Within HSE06 on r2SCAN geometries (VASP), an interstitial helium atom at a (0001) triple Shockley fault (3SSF) with (5,3) stacking in CSi (space group No. 186) (polytype: 4H, Zhdanov order: toward the Si face, charge: 0, reference: same defect at its lowest-energy bulk site) (remark: not checked against measurements) is found to have a relative energy of the site coordinated by 4 Si, 0.3 Å from the fault centre towards the anion-terminated face of 0.569 eV and a relative defect energy ΔE at a site with 3 silicon and 3 carbon neighbours, 2.4 Å from the fault mid-plane on the cation-face side of -0.003 eV.

Sb substituting for Ge at an intrinsic stacking fault (ISF) on (111) in Ge (space group No. 227) (q = +1, with respect to the same defect in the bulk) was studied in r2SCAN (VASP) (remark: not checked against measurements), where its site energy at 0.4 Å from the fault center (hexagonal stacking) equals -0.068 eV, its site energy at 2.9 Å from the fault center (hexagonal stacking) equals -0.044 eV, its relative energy of the site with local cubic stacking at a distance of 3.7 Å from the middle of the fault equals -0.022 eV and its relative energy of the site with local cubic stacking at a distance of 10.3 Å from the middle of the fault equals 0.000 eV.